Simulation summary

According to rev-vdW-DF2, AlF<sub>3</sub> on the (111) surface of platinum (remark: this method missed its lab check) has an adsorption energy (negative if bound) of -1.00 eV and a formation energy (against Al(s), HF(g) and H2(g)) of -4.72 eV.
According to r2SCAN on r2SCAN+rVV10 geometries, a C atom (bonded to 2 H, C and Al, and to Zr of the surface) of intact adsorbed AlEt3 on hydroxylated m-ZrO<sub>2</sub>(-111) slab with 4.5 bridge-bonded OH per nm² of surface (coverage 0.75 × 10¹⁴ cm⁻²) (remark: a bond of the surface opens) has a Bader charge of C (ground state) of -0.51 e, a Bader charge of C (with the core hole, counting its charge) of -1.25 e and an adsorbate's gain of Bader electrons with the core hole (which overstates the charge transfer) of 0.15.
According to ωB97X-D3(BJ), the gas-phase ligand exchange via proton transfer In(CH<sub>3</sub>)<sub>3</sub> + CH<sub>3</sub>CH(CH<sub>3</sub>)OH → In(CH<sub>3</sub>CH(CH<sub>3</sub>)O)(CH<sub>3</sub>)<sub>2</sub> + CH<sub>4</sub> has an activation entropy at 298 K and 1 bar (from separated reactants, singlet path) of -183.0 J/(mol K) and a zero-point contribution to the activation enthalpy (from separated reactants, singlet path) of -5.5 kJ/mol.
According to r2SCAN, an O atom (bonded to 4 In; 2.91 Å from the defect) at an O vacancy holding two H (charge 0; as two H on metals; the missing O was bonded to 4 In; nearest metals In at 1.7 Å, In at 2.4 Å, In at 2.4 Å, In at 2.8 Å and Zn at 3.7 Å) in amorphous In-Zn-O with In:Zn = 2:1 (remark: not checked against measurements; a learned potential made the glass; includes a lasting rearrangement of the glass; with the core hole its sign may differ) has an initial-state O 1s binding-energy shift (relative to its element's mean in the defect-free film) of 0.43 eV and an initial-state O 1s binding-energy shift (relative to the same atom without the defect) of 0.32 eV.
At the optB88-vdW//rev-vdW-DF2 level, CH<sub>3</sub>CH<sub>2</sub>OH(ad) on a Ru(0001) slab preloaded with 2.5 acac ligands per nm² (1.59 nm² cell, acac: acetylacetonate) (remark: the same calculation in rev-vdW-DF2 missed its lab check on clean surfaces; the clean surface's cell may differ in width) shows a change in adsorption energy from the clean surface (positive if weaker) of -0.16 eV.
According to PBEsol on HSE06 geometries, a vacancy–lithium defect pair (V<sub>O</sub>–Li<sub>Mg</sub>) in rock-salt MgO (charge 0, spin 1/2, about C4v symmetry, nucleus: Mg with 5 O at 2.04 to 2.12 Å, 3.12 Å from the atom with the most spin, mean of 4 alike) has a quadrupole coupling eQVzz/h of ²⁵Mg of 6.41 MHz and a net spin on the atom (in its Voronoi cell) of 0.125 electrons.
According to PBEsol, an interstitial chromium atom (Cr<sub>i</sub>) in ferroelectric orthorhombic HfO<sub>2</sub> (at the global minimum of its migration energy profile) (remark: the supercell may bias an open shell's anisotropy; not checked against measurements) has a lowest principal value of the elastic dipole (positive if it expands the crystal) (charge 0) of 11.9 eV, a middle principal value of the elastic dipole (positive if it expands the crystal) (charge 0) of 15.0 eV and a highest principal value of the elastic dipole (positive if it expands the crystal) (charge 0) of 16.8 eV.
According to RPBE//r2SCAN+rVV10, the reaction O-H* + InCl3 → O-InCl2* + HCl (first ligand exchange) on bixbyite-structure In<sub>2</sub>O<sub>3</sub>(111) surface hydroxylated with 3.4 bridge-bonded OH per nm² (1.78 nm² supercell) (remark: r2SCAN+rVV10 missed its lab check on barriers; a barrierless path may exist; a higher saddle may lie on the way; the saddle may be that of another motion) has an activation barrier (from the adsorbed state) of 1.41 eV, a transition-state energy (relative to the separated reactants) of 0.44 eV and an overall barrier (largest rise from any state to a later one, desorption included) of 1.47 eV.
At the r2SCAN with HSE06 band edges level, phosphorus-site silicon (Si<sub>P</sub>) in gallium aluminum phosphide (GaAl<sub>3</sub>P<sub>4</sub>) [P-43m, No. 215] (ordered phase of the alloy, optimal growth conditions for incorporation, chemical potentials of 0 eV (Si) and -1.05 eV (P) relative to their elemental references) (remark: not checked against measurements) shows a formation energy with Fermi level at valence band top (charge +3) of 2.12 eV, a formation energy with Fermi level at valence band top (charge +1) of 1.54 eV, a formation energy with Fermi level at valence band top (charge 0) of 1.79 eV, a formation energy with Fermi level at valence band top (charge -1) of 2.53 eV and a formation energy with Fermi level in mid gap of 1.38 eV.
At the LAK ΔSCF on r2SCAN geometries level, an O atom (neighbours Zn at 1.96 Å (which has 4 O), In at 2.09 Å (4 O), In at 2.12 Å (4 O), Zn at 2.45 Å (4 O); 2.56 Å from the defect) at an O vacancy holding one H (charge +1; as H on metal; the missing O was bonded to 1 In, 1 Ga and 2 Zn; nearest metals Ga at 1.8 Å, Zn at 2.0 Å, In at 2.5 Å, Zn at 2.6 Å and Ga at 3.2 Å) in amorphous phase of In-Ga-Zn-O with 1:1:4 cation stoichiometry (remark: not checked against measurements; a learned potential made the glass; without the cell's charged background, about 0.2 eV higher per unit of positive charge) shows a core-level O 1s binding-energy shift (relative to its element's mean in the defect-free film) of 0.92 eV.
At the RPBE//rev-vdW-DF2 level, the reaction 3 Hf(N(CH3)2)3Cp(g) + 4 (CH3)2NNH2(g) → Hf3N4(s) + 3 CpH(g) + 3 HN(CH3)2(g) + CH3NCH2(g) + 9/2 C2H4(g) + 9 HCN(g) + 15 H2(g) (remark: this method missed its lab check, putting depositions too far uphill) shows an electronic reaction energy of 13.37 eV, a reaction free energy with each gas at 1 bar (200 °C) of -10.06 eV, a reaction free energy with each gas at 1 bar (300 °C) of -14.02 eV and a reaction free energy with each gas at 1 bar (400 °C) of -17.99 eV.
According to LAK on r2SCAN geometries, an O atom (bonded to 3 In and 1 Ga at 1.94 to 2.41 Å) in amorphous phase of In-Ga-Zn-O with 3:1:1 cation stoichiometry (no defects, quench #8) (remark: such values missed their lab check; a learned potential made the glass; the sign means little, as η is near 1) has a quadrupole coupling C_Q of ¹⁷O of 1.67 MHz.
At the PBEsol on r2SCAN+rVV10 geometries level, a shorted thin-film capacitor of wurtzite-structured Al<sub>0.67</sub>Sc<sub>0.33</sub>N(0001) with Ti-terminated TiN(111) as top and bottom electrodes (8 cation planes thick, ordered alloy with zigzag chains of the rarer cation, rock-salt TiN strained to fit the film, abrupt single-domain model, polarized from bottom to top, with one N vacancy in the layer of cation plane 2 from the bottom, one per 55 Å², neutral cell) (remark: not checked against measurements; the electrode is strained by up to 5.6%) shows a vacancy formation energy (relative to N2 at 0 K, uncorrected) of 4.47 eV.
According to optB88-vdW//rev-vdW-DF2, the reaction H2* → 2 H* on Al/Sc-terminated Al3Sc(111) precovered with 16.4 Al per nm² (1.16 nm² cell) (remark: the same calculation in rev-vdW-DF2 missed its lab check on clean surfaces' barriers) has an activation barrier from the adsorbed reactant of 0.89 eV and an energy of the transition state relative to the gas-phase reactant of 0.82 eV.
At the HSE06 level, the Ga_As defect near the Al<sub>2</sub>O<sub>3</sub>/In<sub>0.5</sub>Ga<sub>0.5</sub>As(001) interface with cation termination (In<sub>0.5</sub>Ga<sub>0.5</sub>As side of interface 2 between the lower cation-terminated In<sub>0.5</sub>Ga<sub>0.5</sub>As(001) surface and Al<sub>2</sub>O<sub>3</sub>, depth 0.7 Å, site bonded to 2 Ga and 2 In) (remark: one site in one model; includes a wider rearrangement of the stack; the defect moves or rebonds away from this site; not converged with the cell's size; its depth differs with its charge; this method missed its lab check) shows an effective correlation energy U (charge 0) of 0.67 eV.
According to r2SCAN, an O atom (bonded to 4 Zn; 3.48 Å from the defect) at interstitial H (charge +1; as a hydroxyl; nearest metals Zn at 2.2 Å, Zn at 2.5 Å, In at 2.7 Å, In at 2.8 Å and Zn at 2.8 Å) in amorphous In-Zn-O with In:Zn = 1:3 (remark: not checked against measurements; a learned potential made the glass; without the cell's charged background, about 0.2 eV higher per unit of positive charge; with the core hole its sign may differ) has an initial-state O 1s binding-energy shift (relative to its element's mean in the defect-free film) of 0.08 eV and an initial-state O 1s binding-energy shift (relative to the same atom without the defect) of 0.11 eV.
At the rev-vdW-DF2 level, the solid [Cu(acac)2] complex (molecular crystal, space group P21/c, Z = 2 in the primitive cell) (remark: this method missed its lab check on differences between like compounds; melting and decomposition are ignored; this method overstates metal-organics' vapor pressures, on average over tenfold; this functional's sublimation energies depend on the pseudopotentials) shows a log10 of the vapor pressure in Pa (100 °C) of -0.2.
According to HISS, boron-site titanium (Ti<sub>B</sub>) in c-BN (N↑ − N↓ equivalent to 1 μB at q = 0 and 2 μB at q = -1) has a mass-weighted displacement ΔQ between the charge states (0/-1) of 0.48 amu^½ Å and a largest displacement of an atom between the charge states (0/-1) of 0.05 Å.
According to binary-encounter-Bethe (BEB) theory on G0W0 levels//ωB97X-D3(BJ), gaseous Pt(CO)3(NH3) (name: amminetricarbonylplatinum) (remark: not checked against measurements) has a total electron-impact ionization cross section at 10 eV of 0.664 Å², a total electron-impact ionization cross section at 12 eV of 1.82 Å², a total electron-impact ionization cross section at 15 eV of 3.52 Å², a total electron-impact ionization cross section at 20 eV of 7.22 Å², a total electron-impact ionization cross section at 30 eV of 13.1 Å² and a total electron-impact ionization cross section at 50 eV of 18.3 Å².
At the r2SCAN level, an O atom (bonded to 2 In and 2 Zn; 3.26 Å from the defect) at an O vacancy (charge +2; the missing O was bonded to 2 In and 2 Zn; nearest metals Zn at 2.1 Å, Zn at 2.2 Å, In at 2.3 Å, In at 2.8 Å and In at 3.3 Å) in amorphous In-Zn-O with In:Zn = 1:1 (remark: not checked against measurements; a learned potential made the glass; without the cell's charged background, about 0.2 eV higher per unit of positive charge; with the core hole its sign may differ) shows an initial-state O 1s binding-energy shift (relative to its element's mean in the defect-free film) of 0.04 eV and an initial-state O 1s binding-energy shift (relative to the same atom without the defect) of 0.25 eV.
At the transition-state theory with Eckart tunneling on PW6B95-D3(BJ)//ωB97X-D3(BJ) level, the protonolysis reaction SiHCl<sub>3</sub>(g) + HBr(g) → SiBrCl<sub>3</sub>(g) + H<sub>2</sub>(g) (remark: the same calculation in ωB97M-V missed its lab check on rates) shows a log10 of the rate constant in cm³ molecule⁻¹ s⁻¹ (100 °C, high-pressure limit) of -36.7, a log10 of the rate constant in cm³ molecule⁻¹ s⁻¹ (200 °C, high-pressure limit) of -31.7, a log10 of the rate constant in cm³ molecule⁻¹ s⁻¹ (300 °C, high-pressure limit) of -28.4 and a log10 of the rate constant in cm³ molecule⁻¹ s⁻¹ (400 °C, high-pressure limit) of -26.1.
According to r2SCAN+rVV10, a bilayer of HfSSe (S-Hf-Se from the bottom) on HfSe2 midway between AbC AbC and AbC BcA stacking (sites lettered from the bottom, anions in capitals, strained to a common lattice) (remark: not checked against measurements) has an energy relative to AbC AbC stacking of 24.14 meV per unit cell, an interlayer spacing between the facing atomic planes of 3.230 Å and an electrostatic potential step (vacuum above minus below) of -65.6 mV.
According to r2SCAN, intermetallic Ni<sub>3</sub>Sn<sub>4</sub> [C2/m, No. 12] (Ni<sub>3</sub>Sn<sub>4</sub>-type, b < c < a setting, monoclinic angle β = 105°, [100] uniaxial tension under relaxed lateral and shear stresses) has a transverse strain (perpendicular to the load and to [010], at 1% tensile strain) of -0.2 %, a transverse strain (perpendicular to the load and to [010], at 2.5% tensile strain) of -0.4 %, a transverse strain (perpendicular to the load and to [010], at 5% tensile strain) of -0.6 %, a transverse strain (perpendicular to the load and to [010], at 7.5% tensile strain) of -0.8 %, a transverse strain (perpendicular to the load and to [010], at 10% tensile strain) of -0.7 % and a transverse strain (perpendicular to the load and to [010], at 12.5% tensile strain) of -0.4 %.
At the RPBE level, Co [P6<sub>3</sub>/mmc, No. 194] (under uniaxial tension along [10-10], all other stress components relaxed) shows a true tensile stress (at 1% tensile strain) of 2.40 GPa, a true tensile stress (at 2.5% tensile strain) of 5.79 GPa, a true tensile stress (at 5% tensile strain) of 11.0 GPa, a true tensile stress (at 7.5% tensile strain) of 15.3 GPa and a true tensile stress (at 10% tensile strain) of 18.5 GPa.